MnZn3Te4 (P-42m, tetragonal)
functional: hybrid DFT (HSE06)
ΔH_f: -0.64 eV atom⁻¹

GaBNAs (Pmc21, orthorhombic)
functional: BEEF-vdW
DOS within ~0.2 eV of E_F: 0.072 states/eV per atom

Cu2HgPbS4 (I-42m, tetragonal), at 2 GPa
functional: DFT (PBEsol)
lowest zone-centre optic mode frequency (negative when imaginary): 44.84 cm⁻¹

Pd2AuAl (P4/mmm, tetragonal)
functional: DFT (r2SCAN)
elastic constant C13: 150.4 GPa
elastic constant C33: 198.0 GPa
elastic constant C44: 73.16 GPa
ν_VRH: 0.366
longitudinal acoustic velocity (polycrystalline average): 4.404 km s⁻¹
shear sound speed (polycrystalline): 2.022 km s⁻¹